1. amorphous SiO2 with 4.1×10¹⁴ OH/cm², reaction O-H* + AlMe2(OiPr) → O-AlMe(OiPr)* + CH4 (AlMe2(OiPr) = isopropoxodimethylaluminium) at a full inhibitor layer of acetic acid (bound by AcOH + OH* → C2H3O2* + H2O; 3.4 per nm²), 1.45 nm² cell: optB88-vdW//r²SCAN+rVV10 (remark: not checked against measurements; an unconfirmed saddle; one patch of a glass that a learned potential made; the slab has a lower form) ΔE‡ relative to the separated reactants -0.33 eV, surface reaction barrier starting from the adsorbed state 1.20 eV, change in transition-state energy on inhibition, inhibited minus uninhibited, most favourable site on each surface 0.81 eV